Calculated properties

beta-Si₃N₄, substitutional phosphorus on the nitrogen site (PN), on the 6h site with 3 Si neighbours at a mean 1.74 Å | hybrid DFT (HSE06) (remark: this charge state isn't settled) | nearest-neighbour P–Si distance, charge state +1 2.11 angstrom | off-centre displacement of the P atom at charge +1 0.22 angstrom | nearest-neighbour P–Si distance, charge state 0 2.09 angstrom | off-centre displacement of the P atom at charge 0 0.77 angstrom | nearest-neighbour P–Si distance, charge state -2 2.12 angstrom | off-centre displacement of the P atom at charge -2 0.78 angstrom